Calculated properties

hydroxylated (0001) surface of α-Al2O3 with a bridging OH density of 15.3 nm⁻², reaction O-H* + O-HfCl3* → (O)2HfCl2* + HCl (later ligand exchange; following O-H* + HfCl4 → O-HfCl3* + HCl; the grafted Hf is bonded to one O and two OH of the surface), 1.37 nm² slab cell by rev-vdW-DF2//r2SCAN+rVV10 (remark: not checked against measurements) -> reaction energy to infinitely separated products (best site among those sampled) 1.46 eV
hydroxylated monoclinic HfO2(001), with 7.6 bridging OH per nm², surface O atom (bonded to H and 2 Hf; donating an H bond to O; 0.3 Å below the adsorbate-free surface's top heavy atom) beside the adsorbed product of the step O-H* + O-HfCl3* → (O)2HfCl2* + HCl (earlier: HfCl4 binds at O-H and loses Cl as HCl), coverage 0.95 per nm² by PBEsol ΔSCF on r2SCAN+rVV10 geometries (remark: its lab check passed, but had no case like this; the product may have lower forms) -> O 1s binding energy (referenced to the vacuum level of the adsorbate-free surface, calibrated to one measured line) 536.22 eV, O 1s chemical shift referenced to the substrate's own O 1s line 0.81 eV
unmodified aluminum (111), ordered monolayer of the amine C4H11N (R-NH2 → RNH2*, R = butyl), 3.63 molecules/nm², 1 per cell by BEEF-vdW on rev-vdW-DF2 geometries (remark: not checked against measurements; a thicker slab binds a little more weakly) -> monolayer formation energy per molecule from the uncoated substrate and the vapor (negative values favorable) -0.70 eV
reaction Sc(cyclo[CCHCHCHCH])CpCl* → ScCpCl* + cyclo[CCHCHCHCH]* on Al/Sc-terminated Al3Sc(111) by harmonic transition-state theory on RPBE//rev-vdW-DF2 (remark: an adsorbate's ring lies on the surface, and has nearly left its metal) -> log10 k_fwd (s⁻¹) at 200 °C 7.4, log10 k_fwd (s⁻¹) at 300 °C 8.3, log10 k_fwd (s⁻¹) at 400 °C 9.0
α-cristobalite SiO2(101) with 4.9 single silanols per nm², N atom (in C10H24N3O3W; bonded to C and W; one of 2 alike) of the adsorbed product of the step O-W(NtBu)2(NMe2)* + O3 → O-W(NtBu)2(NMeCH2-OOOH)* (earlier: W(NtBu)2(NMe2)2 binds at O-H and loses NMe2 as HNMe2), coverage 0.61 per nm² by r2SCAN ΔSCF on r2SCAN+rVV10 geometries (remark: its lab check passed, but had no case like this; the product may have lower forms) -> N 1s binding energy (referenced to the vacuum level of the adsorbate-free surface, calibrated to one measured line) 402.87 eV
Si in Fd-3m, interstitial Ti at the perfect screw dislocation, Burgers vector 1/2⟨110⟩, line along ⟨110⟩, core structure: glide set, reconstructed with a double period, one defect per 15.4 Å of line by HSE06 on r2SCAN geometries (remark: the same calculation in r2SCAN missed its lab check) -> dislocation binding energy for a Fermi level 0.22 eV above the valence band maximum, positive if attractive 0.43 eV, dislocation binding energy for a Fermi level 0.95 eV above the valence band maximum, positive if attractive 0.78 eV
gas-phase CuI + CH3CH(CH3)OH ⟶ Cu(CH3CH(CH3)O) + HI by ωB97X-D3(BJ) -> 298 K reaction entropy at 1 bar -13.5 J/(mol K), change in zero-point energy on reaction -16.3 kJ mol⁻¹
[Mg(C4H5O6)(H2O)5]⁺(aq), octahedral, singlet, ligand bound by 1 carboxyl O, protonated at alcohol O ×2 and carboxyl O; ligand, in any protonation state: L-tartrate by ωB97M-V/SMD//B3LYP-D4 with 12 explicit outer waters -> Σq_IAO(outer H2O) 0.31 e
solute SiF3-CH2Si(OH)3 in liquid H2O, bond at the dash intact, prior to any attack by B3LYP-D4/C-PCM -> length of the Si–C bond to the leaving group 1.814 angstrom
cassiterite (stannic oxide), iridium-on-tin substitution, charge +2, spin 1/2, about D2h symmetry, nucleus: Sn with 6 O at 2.04 to 2.24 Å, 3.77 Å from the atom with the most spin, mean of 4 alike by r2SCAN on HSE06 geometries -> spin-up minus spin-down electron count in the atom's Voronoi cell 0.003 electrons
Ca-doped GaSb (F-43m, 5.5×10²⁰ cm⁻³, 3.12% of Ga sites substituted), periodic neutral doping, host r2SCAN-rVV10 lattice, site symmetry 3m, without spin-orbit coupling by TASK on r2SCAN geometries (remark: not checked against measurements; another form is close in energy, and other methods may prefer it) -> Fermi energy below the valence band edge for jellium doping of the pure host to the same hole density 0.272 eV
excess chlorine atom in a-Ta50N32O18, in one cell, at the highest saddle of the easiest endless path, with nearby atoms Ta 2.32, Ta 2.43, N 2.53, N 2.54, Ta 2.68, Ta 2.78 Å away, without zero-point energy by PBEsol on rescaled r2SCAN geometries (remark: not checked against measurements; a most stable site has a host atom moved to another place, and a lower one may have been missed; for H in metallic glasses such barriers are mostly above the measured ones; a learned potential made the glass) -> diffusivity activation energy (Ea) 4.25 eV
a-In-Ga-O (cation ratio In:Ga = 3:1), O atom (bonded to 2 In and 2 Ga; 3.97 Å from the defect) at an O vacancy (charge +2; the missing O was bonded to 3 In and 1 Ga; nearest metals In at 1.9 Å, In at 2.2 Å, Ga at 2.4 Å, In at 2.6 Å and In at 3.3 Å) by r2SCAN (remark: not checked against measurements; a learned potential made the glass; without the cell's charged background, about 0.2 eV higher per unit of positive charge; with the core hole its sign may differ) -> O 1s XPS binding energy shift (initial-state approximation) referenced to the mean of all O sites in the defect-free film 0.86 eV, initial-state chemical shift of the O 1s XPS binding energy from the same atom's defect-free value 0.66 eV
amorphous In-Ga-Zn oxide (In:Ga:Zn = 1:1:4), Ga atom (bonded to 4 O; 3.86 Å from the defect) at an O vacancy (charge 0; the missing O was bonded to 4 Zn; nearest metals Zn at 1.6 Å, Zn at 1.9 Å, Zn at 1.9 Å, Zn at 3.0 Å and In at 3.6 Å) by HSE06 on r2SCAN geometries (remark: such values missed their lab check; a learned potential made the glass) -> ⁷¹Ga quadrupolar coupling constant C_Q 16.2 MHz
atomic I adsorbed on Si-terminated MnP-type RhSi(011) (axes b < a < c) precovered with 8.8 Cl per nm², 1.58 nm² cell by r2SCAN+rVV10//rev-vdW-DF2 (remark: the same calculation in rev-vdW-DF2 missed its lab check on clean surfaces) -> binding energy to the surface (negative if bound) -2.13 eV, coverage-induced change in adsorption energy from the clean surface (positive if weaker) 0.46 eV
4H-SiC in P63mc, Be on Si's site next to vanadium (V, which isn't a vacancy) on Si's site, 4H polytype, charge -2, spin 1/2, on the hexagonal site of Si and the quasi-cubic site of Si, about Cs symmetry, nucleus: C with 3 Si at 1.85 to 1.88 Å and 1 V at 1.98 Å, 1.98 Å from the atom with the most spin, mean of 2 alike by PBEsol on HSE06 geometries -> ¹³C isotropic hyperfine parameter a_iso -12.0 MHz, b(¹³C) (where A∥ = a + 2b) 1.06 MHz, spin-up minus spin-down electron count in the atom's Voronoi cell 0.004 electrons
[Ag(NO3)2(H2O)2]⁻(aq), roughly seesaw, singlet, ligand bound by 2 O; ligand, in any protonation state: nitrate by B3LYP-D4/C-PCM with 12 explicit outer waters -> mean coordination bond length ⟨Ag–O_lig⟩ 2.458 angstrom, mean Ag–O(water) bond distance 2.357 angstrom, number of H-bonds donated to outer-shell waters 2, no. of H-bonds accepted from outer H₂O 8
cubic SrTiO3 (Pm-3m) with Ce/(Ce+Ti) = 3.7% (6.2×10²⁰ cm⁻³), periodically doped with neutral impurities, r2SCAN cell parameters from before doping, excluding SOC by r2SCAN (remark: not checked against measurements; forms that distort the whole host were lower) -> change in energy on doping of the lowest level arising from the conduction band edge splitting 0.026 eV, spectral weight (split conduction band edge, lowest level) 83 %, energy of the second-lowest split conduction-band-edge level in the doped crystal relative to the undoped edge 0.332 eV, spectral weight of the second-lowest sublevel of the split CBM 15 %
solid Sc(C9H15O2)3 (C9H15O2 has SMILES CCCCC(C(C)=O)=C(C)[O-]), molecular solid, space group: P-1, formula units per primitive cell: 2, packing: hypothetical, from the Co analog by rev-vdW-DF2 (remark: this method missed its lab check on differences between like compounds; this functional's sublimation energies depend on the pseudopotentials) -> energy of sublimation in the static-lattice approximation 195.3 kJ mol⁻¹, molar enthalpy of sublimation at T = 298 K, taken as the electronic sublimation energy minus 2RT 190.4 kJ mol⁻¹, rigid-molecule static sublimation energy (in-crystal molecular geometry) 217.4 kJ mol⁻¹, energy change on relaxing an isolated molecule from its crystal geometry -22.0 kJ mol⁻¹
the reaction Ti(CH3)Cl3* → Ti(CH2)Cl3* + H* on Al-terminated Al3Ti(110) precovered with 10.0 Cl per nm², 1.4 nm² cell by RPBE//rev-vdW-DF2 (remark: the layer has a lower arrangement that the search missed; the surface itself rearranges; the layer rearranges into a higher form than its reference, and a lower one may exist; may include a further rebuilding of the surface; a lower path may have been missed) -> apparent activation energy relative to the gas-phase reactant 3.23 eV
outward transport of nitrogen atoms at the NbSi2 (10-12) facet terminated by silicon, 9.8 at./nm² of adsorbed N (10 per simulation cell), weakest-bound atom migrating from the deeper (2.15–4.3 Å) to the shallower (≤ 2.15 Å) subsurface region, most stable site in each, others as surface spectators by BEEF-vdW on rescaled rev-vdW-DF2 geometries (remark: not checked against measurements; the layer reconstructs the surface, and other reconstructions may be lower; a lower minimum on the inner side makes the barrier from there higher; not the effective barrier, as the route passes a lower minimum that would trap the atom) -> saddle-point energy relative to the initial site, ZPE not included 0.60 eV
Ta(110) (clean surface), Cl atom (in Cl3Ta; bonded to Ta) of reacted TaCl5 (split into Cl3Ta (on Ta) and 2 × Cl (on Ta)), adsorbed at a surface density of 0.81 × 10¹⁴ per cm² by PBEsol ΔSCF on r2SCAN+rVV10 geometries (remark: its lab check passed, but had no case like this; other products may be lower) -> Cl 2p3/2 BE (vs. EF, one-point calibration to experiment) 198.66 eV
an extra Co atom in amorphous GeO2, charge +1, Fermi level at mid-gap, mean over cells' lowest sites by r2SCAN (remark: not checked against measurements; a learned potential made the glass) -> solution energy with respect to elemental bulk Co 0.60 eV, solution energy (atomic Co reference) -4.03 eV
cubic ruthenium monoaluminide (RuAl) in Pm-3m, iodine diffusing interstitially, host Al pushed off its site and replaced by I in the relaxed initial state by RPBE on rescaled r2SCAN geometries (remark: not checked against measurements; the lowest interstitial has a host atom off its site, which may take a high barrier to reach; the small cell strains the interstitial, raising its energy; the small cell strains the saddle, raising its energy; reaching this path from the most stable site may cost more) -> 3D migration energy barrier Em without zero-point correction 1.44 eV, migration energy Em for three-dimensional diffusion including r2SCAN ZPE 1.43 eV
amorphous multicomponent oxide with In, Ga and Zn cations in a mole ratio of 5:1:6, Ga atom (bonded to 4 O; 2.63 Å from the defect) at interstitial H (charge +1; as a hydroxyl; nearest metals Ga at 2.6 Å, In at 2.7 Å, In at 2.8 Å, In at 2.9 Å and Zn at 3.3 Å) by HSE06 on r2SCAN geometries (remark: such values missed their lab check; a learned potential made the glass) -> ⁷¹Ga quadrupolar coupling constant C_Q 16.4 MHz
amorphous In-Ga oxide (In:Ga = 1:1), O atom (bonded to 3 Ga; 2.91 Å from the defect) at interstitial H (charge -1; as a hydroxyl; nearest metals Ga at 2.3 Å, Ga at 2.6 Å, In at 2.6 Å, Ga at 2.7 Å and In at 2.7 Å) by LAK on r2SCAN geometries (remark: such values missed their lab check; a learned potential made the glass; metals trap two of the electrons, and in HSE06 such forms are almost never as stable as charge +1; includes a lasting rearrangement of the glass) -> ¹⁷O quadrupole coupling constant (C_Q) 5.19 MHz
trigonal tantalum heminitride (Ta2N) in P-3m1, unsupported 1.78-nm-thick nanosheet with (10-10) faces, made, [0001] transport at 300 K, 20-atomic-layer slab with two Ta-terminated surfaces, each cleaved 0.89 Å above the underlying Ta layer by PBEsol on rescaled r2SCAN geometries (remark: not checked against measurements; functionals differ widely on its moments) -> ballistic conductance normalised to width 15.6 G₀/nm, Sharvin conductance per unit area 0.683 ×10¹⁵ S/m², Sharvin conductance per unit area relative to the bulk value 0.750, (σ/τ)/(σ/τ)_bulk at equal constant τ 0.417
MFM capacitor at V = 0 (film: Pca21 HfO2 (001), both electrodes: TiN (111) with Ti termination), 8 cation planes thick, rock-salt TiN strained to fit the film, abrupt single-domain model, polarization counted from cubic fluorite, with 1 O removed for each outermost cation at its top interface, polarized away from the top interface by LDA on r2SCAN+rVV10 geometries (remark: not checked against measurements) -> through-thickness electric field in the film (positive along P, negative against it) 0.1 MV/cm
amorphous multicomponent oxide with In, Ga and Zn cations in a mole ratio of 1:2:1, Ga atom (bonded to 4 O at 1.80 to 1.85 Å), quenched structure 5, no defects by HSE06 on r2SCAN geometries (remark: such values missed their lab check; a learned potential made the glass; the sign means little, as η is near 1) -> ⁷¹Ga quadrupolar coupling constant C_Q 6.7 MHz
cubic diamond (carbon), beryllium–beryllium complex (Be(C)–Be(C)), charge 0, spin 1, about C3v symmetry, nucleus: C with 3 C at 1.50 to 1.57 Å and 1 Be at 1.60 Å, 2.99 Å from the atom with the most spin, mean of 3 alike by r2SCAN on HSE06 geometries (remark: in a test radical the isotropic part was over 25% off the all-electron value) -> ¹³C isotropic hyperfine parameter a_iso 11.9 MHz, b(¹³C) (where A∥ = a + 2b) 4.98 MHz
yttrium-doped HfO2, antipolar orthorhombic phase (Pbca), 6.25% of cation sites doped, 1.56% of oxygen sites vacant as compensation, 0% biaxial strain relative to the polar phase's (111) plane, lowest-energy orientation for this phase, one Hf30Y2O63 SQS cell by HSE06 on r2SCAN+rVV10 geometries (remark: not checked against measurements) -> ΔE vs. polar Pca21 film -9.5 meV per formula unit
orthorhombic zirconium disilicide (ZrSi2) in Cmcm, C49-type, c < a < b, uniaxial tensile stress along [100], other stress components zero by r2SCAN (remark: past the first instability in r2SCAN) -> strain energy at 25% tensile strain 410.9 meV per atom